Simulation summary

We ran r²SCAN on an O atom (bonded to 1 Ga and 2 Zn; 3.52 Å from the defect) at interstitial H (charge -1; as a hydroxyl; nearest metals Ga at 2.4 Å, Zn at 2.7 Å, Ga at 2.8 Å, Ga at 3.0 Å and Ga at 3.0 Å) in gallium zinc oxide (amorphous, 2 Ga per 1 Zn) (remark: such values missed their lab check; a learned potential made the glass; metals trap two of the electrons) and found that its quadrupole coupling C_Q of ¹⁷O is 4.77 MHz and its field-gradient asymmetry η is 0.68. When an O atom (bonded to 1 In and 2 Ga; 3.09 Å from the defect) at an O vacancy (charge 0; the missing O was bonded to 1 In, 1 Ga and 1 Zn; nearest metals Zn at 1.6 Å, Ga at 1.6 Å, In at 2.2 Å, Ga at 3.2 Å and Ga at 3.7 Å) in amorphous InGaZnO_x (In/Ga/Zn molar ratio 3/2/1) is calculated with r²SCAN (remark: such values missed their lab check; a learned potential made the glass), the quadrupole coupling C_Q of ¹⁷O is 4.88 MHz and the field-gradient asymmetry η is 0.74. When an O atom (bonded to 2 In and 2 Zn; 2.60 Å from the defect) at interstitial H (charge -1; as H on metal; nearest metals In at 1.8 Å, In at 1.9 Å, Zn at 2.9 Å, Zn at 3.0 Å and Zn at 3.2 Å) in indium zinc oxide (amorphous, 1 In per 1 Zn) is calculated with HSE06 on r2SCAN geometries (remark: such values missed their lab check; a learned potential made the glass; usually not the lowest form at this charge), the quadrupole coupling C_Q of ¹⁷O is 1.69 MHz. When an O atom (bonded to 3 Ga and 1 Zn; 2.96 Å from the defect) at an O vacancy with one H 2.6 Å away (charge -1; as H on metal; the missing O was bonded to 1 Ga and 3 Zn; the metals nearest to the vacant site are Ga at 1.5 Å, Zn at 1.7 Å, Zn at 1.8 Å, Zn at 3.0 Å and Ga at 3.3 Å) in amorphous InGaZnO_x (In/Ga/Zn molar ratio 1/3/2) is calculated with LAK on r2SCAN geometries (remark: such values missed their lab check; a learned potential made the glass; metals trap two of the electrons, and in HSE06 such forms are almost never as stable as charge +1), the quadrupole coupling C_Q of ¹⁷O is 2.85 MHz. When an O atom (bonded to 3 Ga; 2.62 Å from the defect) at an O vacancy holding one H (charge -1; as H on metal; the missing O was bonded to 2 Ga and 1 Zn; nearest metals Ga at 1.3 Å, Ga at 1.7 Å, Zn at 2.1 Å, Ga at 3.0 Å and Ga at 3.5 Å) in amorphous InGaZnO_x (In/Ga/Zn molar ratio 1/4/1) is calculated with r²SCAN (remark: such values missed their lab check; a learned potential made the glass; metals trap two of the electrons, and in HSE06 such forms are almost never as stable as charge +1), the quadrupole coupling C_Q of ¹⁷O is 5.39 MHz and the field-gradient asymmetry η is 0.17. We ran LAK on r2SCAN geometries on an O atom (bonded to 3 In and 1 Ga; 2.57 Å from the defect) at an O vacancy (charge +2; the missing O was bonded to 2 In and 2 Ga; nearest metals In at 2.1 Å, Ga at 2.2 Å, In at 2.2 Å, Ga at 2.5 Å and Ga at 3.7 Å) in amorphous In-Ga oxide (In:Ga = 2:1) (remark: such values missed their lab check; a learned potential made the glass) and found that its quadrupole coupling C_Q of ¹⁷O is 2.70 MHz. When an O atom (bonded to 2 Ga and 1 Zn at 1.84 to 2.02 Å) in gallium zinc oxide (amorphous, 1 Ga per 2 Zn) (defect-free quenched configuration #7) is calculated with r²SCAN (remark: such values missed their lab check; a learned potential made the glass), the quadrupole coupling C_Q of ¹⁷O is 4.62 MHz and the field-gradient asymmetry η is 0.83. When an O atom (bonded to 1 In and 3 Zn; 3.57 Å from the defect) at interstitial H (charge +1; as a hydroxyl; nearest metals Zn at 2.4 Å, Zn at 2.4 Å, Zn at 2.5 Å, Zn at 2.5 Å and In at 3.0 Å) in indium zinc oxide (amorphous, 1 In per 3 Zn) is calculated with r²SCAN (remark: such values missed their lab check; a learned potential made the glass; includes a lasting rearrangement of the glass), the quadrupole coupling C_Q of ¹⁷O is -3.51 MHz and the field-gradient asymmetry η is 0.65. We ran LAK on r2SCAN geometries on an O atom (bonded to 3 In and 1 Zn; 3.71 Å from the defect) at an O vacancy holding two H (charge 0; as two H on metals; the missing O was bonded to 3 In and 1 Zn; nearest metals In at 2.1 Å, In at 2.1 Å, Zn at 2.3 Å, In at 2.5 Å and Zn at 2.9 Å) in amorphous InGaZnO_x (In/Ga/Zn molar ratio 3/1/1) (remark: such values missed their lab check; a learned potential made the glass) and found that its quadrupole coupling C_Q of ¹⁷O is -2.68 MHz. When an O atom (bonded to 4 In; 3.18 Å from the defect) at an O vacancy (charge +2; the missing O was bonded to 3 In; nearest metals In at 2.3 Å, In at 2.5 Å, In at 3.0 Å, In at 3.6 Å and In at 3.7 Å) in indium zinc oxide (amorphous, 5 In per 1 Zn) is calculated with r²SCAN (remark: such values missed their lab check; a learned potential made the glass; includes a lasting rearrangement of the glass), the quadrupole coupling C_Q of ¹⁷O is 3.46 MHz and the field-gradient asymmetry η is 0.83. When an O atom (neighbours Ga at 1.91 Å (which has 4 O), Zn at 2.01 Å (5 O), Zn at 2.03 Å (4 O), Zn at 2.09 Å (4 O); 3.14 Å from the defect) at an O vacancy holding two H (charge 0; as two H on metals; the missing O was bonded to 2 Ga and 1 Zn; nearest metals Ga at 1.7 Å, Ga at 2.9 Å, Ga at 3.1 Å, Zn at 3.6 Å and Ga at 3.7 Å) in gallium zinc oxide (amorphous, 1 Ga per 1 Zn) is calculated with HSE06 on r2SCAN geometries (remark: such values missed their lab check; a learned potential made the glass; includes a lasting rearrangement of the glass), the quadrupole coupling C_Q of ¹⁷O is 2.57 MHz and the field-gradient asymmetry η is 0.86. We ran r²SCAN on an O atom (bonded to 3 Ga; 3.32 Å from the defect) at an O vacancy (charge 0; the missing O was bonded to 4 Ga; nearest metals Ga at 1.5 Å, Ga at 2.0 Å, Ga at 2.3 Å, Ga at 2.4 Å and Ga at 3.3 Å) in indium gallium oxide (amorphous, 1 In per 5 Ga) (remark: such values missed their lab check; a learned potential made the glass; the sign means little, as η is near 1) and found that its quadrupole coupling C_Q of ¹⁷O is 5.19 MHz and its field-gradient asymmetry η is 0.97. When an O atom (bonded to 2 Ga and 1 Zn; 2.81 Å from the defect) at an O vacancy holding two H (charge 0; as two H on metals; the missing O was bonded to 1 In and 2 Ga; nearest metals Ga at 2.0 Å, In at 2.1 Å, Ga at 2.5 Å, In at 3.0 Å and Ga at 3.4 Å) in amorphous InGaZnO_x (In/Ga/Zn molar ratio 2/3/1) is calculated with HSE06 on r2SCAN geometries (remark: such values missed their lab check; a learned potential made the glass), the quadrupole coupling C_Q of ¹⁷O is 6.02 MHz. We ran LAK on r2SCAN geometries on an O atom (bonded to 2 In and 1 Ga; 2.82 Å from the defect) at interstitial H (charge -1; as H on metal; nearest metals Ga at 1.6 Å, In at 2.3 Å, In at 3.0 Å, Ga at 3.4 Å and In at 3.5 Å) in indium gallium oxide (amorphous, 3 In per 1 Ga) (remark: such values missed their lab check; a learned potential made the glass; usually not the lowest form at this charge; includes a lasting rearrangement of the glass) and found that its quadrupole coupling C_Q of ¹⁷O is 4.75 MHz. We ran r²SCAN on an O atom (bonded to 1 In and 2 Ga at 1.87 to 2.09 Å) in amorphous In-Ga oxide (In:Ga = 1:2) (defect-free, quenched sample 5) (remark: such values missed their lab check; a learned potential made the glass) and found that its quadrupole coupling C_Q of ¹⁷O is 4.00 MHz and its field-gradient asymmetry η is 0.66. When an O atom (bonded to 1 In and 3 Zn at 1.90 to 2.24 Å) in indium zinc oxide (amorphous, 1 In per 2 Zn) (defect-free quenched configuration #7) is calculated with HSE06 on r2SCAN geometries (remark: such values missed their lab check; a learned potential made the glass), the quadrupole coupling C_Q of ¹⁷O is 3.68 MHz. When an O atom (bonded to 3 Ga; 3.61 Å from the defect) at interstitial H (charge +1; as a hydroxyl; nearest metals Ga at 2.4 Å, Ga at 2.7 Å, Ga at 3.1 Å, Ga at 3.3 Å and Ga at 3.3 Å) in Ga2O3 in the amorphous state is calculated with LAK on r2SCAN geometries (remark: such values missed their lab check; a learned potential made the glass), the quadrupole coupling C_Q of ¹⁷O is 5.89 MHz. When an O atom (bonded to 2 In and 1 Ga at 1.90 to 2.14 Å) in amorphous InGaZnO4 generated with a cooling rate of 3 K/ps (defect-free quenched configuration #6) is calculated with HSE06 on r2SCAN geometries (remark: such values missed their lab check; a learned potential made the glass), the quadrupole coupling C_Q of ¹⁷O is 3.92 MHz. When an O atom (bonded to 4 Zn; 3.21 Å from the defect) at an O vacancy (charge 0; the missing O was bonded to 1 Ga and 3 Zn; nearest metals Ga at 1.6 Å, Zn at 1.7 Å, Zn at 2.6 Å, Zn at 2.8 Å and Ga at 3.2 Å) in gallium zinc oxide (amorphous, 1 Ga per 5 Zn) is calculated with r²SCAN (remark: such values missed their lab check; a learned potential made the glass), the quadrupole coupling C_Q of ¹⁷O is 4.88 MHz and the field-gradient asymmetry η is 0.27. We ran HSE06 on r2SCAN geometries on an O atom (bonded to 2 Ga and 1 Zn at 1.87 to 1.92 Å) in amorphous Ga-Zn oxide (Ga:Zn = 5:1) (defect-free, quenched sample 4) (remark: such values missed their lab check; a learned potential made the glass) and found that its quadrupole coupling C_Q of ¹⁷O is 5.48 MHz. We ran HSE06 on r2SCAN geometries on an O atom (bonded to 3 In and 1 Zn at 2.13 to 2.23 Å) in amorphous InGaZnO_x (In/Ga/Zn molar ratio 4/1/1) (defect-free quenched configuration #5) (remark: such values missed their lab check; a learned potential made the glass) and found that its quadrupole coupling C_Q of ¹⁷O is -2.47 MHz. When an O atom (bonded to 1 In, 1 Ga and 2 Zn; 3.66 Å from the defect) at interstitial H (charge -1; as a hydroxyl; nearest metals Zn at 2.5 Å, Zn at 2.5 Å, Zn at 2.5 Å, Zn at 2.8 Å and Ga at 3.2 Å) in amorphous InGaZnO_x (In/Ga/Zn molar ratio 1/1/4) is calculated with r²SCAN (remark: such values missed their lab check; a learned potential made the glass; it may ionize in a larger cell; metals trap two of the electrons, and in HSE06 such forms are almost never as stable as charge +1), the quadrupole coupling C_Q of ¹⁷O is 4.05 MHz and the field-gradient asymmetry η is 0.05. When an O atom (bonded to 2 In and 2 Zn; 3.83 Å from the defect) at an O vacancy (charge +2; the missing O was bonded to 1 In and 3 Zn; nearest metals Zn at 1.8 Å, Zn at 2.0 Å, In at 2.7 Å, Zn at 2.7 Å and In at 3.3 Å) in amorphous In-Zn oxide (In:Zn = 2:1) is calculated with HSE06 on r2SCAN geometries (remark: such values missed their lab check; a learned potential made the glass), the quadrupole coupling C_Q of ¹⁷O is -2.98 MHz. We ran HSE06 on r2SCAN geometries on an O atom (bonded to 1 In and 2 Ga at 1.85 to 2.19 Å) in indium gallium oxide (amorphous, 1 In per 1 Ga) (defect-free quenched configuration #8) (remark: such values missed their lab check; a learned potential made the glass) and found that its quadrupole coupling C_Q of ¹⁷O is 3.09 MHz. We ran LAK on r2SCAN geometries on an O atom (bonded to 3 In; 3.97 Å from the defect) at interstitial H (charge +1; as a hydroxyl; nearest metals In at 2.6 Å, In at 2.6 Å, In at 2.6 Å, In at 2.7 Å and In at 2.8 Å) in In2O3 in the amorphous state (remark: such values missed their lab check; a learned potential made the glass; the sign means little, as η is near 1) and found that its quadrupole coupling C_Q of ¹⁷O is 3.17 MHz. We ran LAK on r2SCAN geometries on an O atom (bonded to 1 In, 1 Ga and 2 Zn; 3.39 Å from the defect) at an O vacancy (charge 0; the missing O was bonded to 4 Zn; nearest metals Zn at 1.6 Å, Zn at 1.6 Å, Zn at 1.7 Å, Zn at 2.1 Å and Ga at 3.5 Å) in amorphous InGaZnO_x (In/Ga/Zn molar ratio 5/1/6) (remark: such values missed their lab check; a learned potential made the glass) and found that its quadrupole coupling C_Q of ¹⁷O is -1.47 MHz. When an O atom (bonded to 2 In, 1 Ga and 1 Zn; 2.98 Å from the defect) at an O vacancy holding one H (charge +1; as H on metal; the missing O was bonded to 3 In and 1 Ga; nearest metals Ga at 1.9 Å, In at 2.3 Å, In at 2.5 Å, In at 2.8 Å and In at 3.5 Å) in amorphous In-Ga-Zn oxide (In:Ga:Zn = 10:1:1) is calculated with LAK on r2SCAN geometries (remark: such values missed their lab check; a learned potential made the glass), the quadrupole coupling C_Q of ¹⁷O is 3.02 MHz. When an O atom (bonded to 1 In and 2 Zn; 3.63 Å from the defect) at an O vacancy holding one H (charge +1; as H on metal; the missing O was bonded to 4 In; nearest metals In at 2.1 Å, In at 2.2 Å, In at 2.4 Å, In at 2.7 Å and Zn at 3.0 Å) in amorphous InGaZnO_x (In/Ga/Zn molar ratio 2/1/3) is calculated with LAK on r2SCAN geometries (remark: such values missed their lab check; a learned potential made the glass), the quadrupole coupling C_Q of ¹⁷O is 5.09 MHz. We ran LAK on r2SCAN geometries on an O atom (bonded to 4 Zn; 3.04 Å from the defect) at an O vacancy (charge 0; the missing O was bonded to 2 Ga and 2 Zn; nearest metals Ga at 1.5 Å, Zn at 1.6 Å, Zn at 2.3 Å, Ga at 2.7 Å and Ga at 3.5 Å) in amorphous InGaZnO_x (In/Ga/Zn molar ratio 1/3/6) (remark: such values missed their lab check; a learned potential made the glass) and found that its quadrupole coupling C_Q of ¹⁷O is 1.39 MHz.